| crystal | symmetry | case | measured | method | remark | total magnetic moment per atom [μ_B/atom] |
|---|---|---|---|---|---|---|
| GaPd2Mn | Fm-3m | - | - | OFR2 | - | 1.05 |
| Ti3MoRu3Co | P4mm | +1% biaxial strain in the (100) plane | - | HSE06 | - | 0.30 |
| MnFe2Ni8 | C2/m | +3.6% uniaxial strain along [100] | - | LDA | - | 1.16 |
| Zn2GdGe2 | I4/mmm | - | - | BEEF-vdW | - | 1.39 |
| CoNi | P4/nmm | - | CoNi (Fm-3m): saturation moment per atom = 1.2 μB (extrapolated to 0 K and infinite field, magnetic induction) | PBEsol | - | 1.10 |
| MnNi3Co2 | Amm2 | - | - | r²SCAN | - | 1.53 |
| ReMoNb2S8 | P3m1 | - | - | rVV10 | doubtful: the cells may be in different spin or electronic states, so their differences needn't come from the stated change | 0.01 |
| Na2FeSnS4 | Fmm2 | - | - | LDA | - | 0.00 |
| GaCoOsZr | F-43m | with the lattice vectors of ZrFeCoGa | - | LDA | - | 0.00 |
| RuLiSi2O6 | R3 | - | - | PBEsol | - | 0.10 |
| Li2Ni9Fe | P4/mmm | - | - | PBEsol | - | 0.61 |
| MnAu3NaTe4 | P-43m | - | - | r²SCAN | - | 0.37 |